CsLaS₂ (R3̄m) by r2SCAN+rVV10 → shear modulus 22.7 GPa, Young's modulus 57.7 GPa, Poisson ratio 0.27, density 4.32 g/cm³, hydrostatic bulk modulus 41.7 GPa, universal anisotropy index 0.63
Nb3WCr8 (P3m1) by DFT (r2SCAN) → shear modulus 68.1 GPa, Young's modulus 184 GPa, Poisson ratio 0.35, density 8.93 g/cm³, hydrostatic bulk modulus 201 GPa, universal anisotropy index 0.07
C₁₆H₁₂CdN₂O₈ (P2/c) by r2SCAN+rVV10 → shear modulus 7.3 GPa, Young's modulus 19.5 GPa, Poisson ratio 0.33, density 1.92 g/cm³, hydrostatic bulk modulus 12.3 GPa, universal anisotropy index 5.8
SrFe3(P2O7)2 (P21/c) by r2SCAN+U → shear modulus 48.7 GPa, Young's modulus 125 GPa, Poisson ratio 0.28, density 3.83 g/cm³, hydrostatic bulk modulus 94.3 GPa, universal anisotropy index 0.15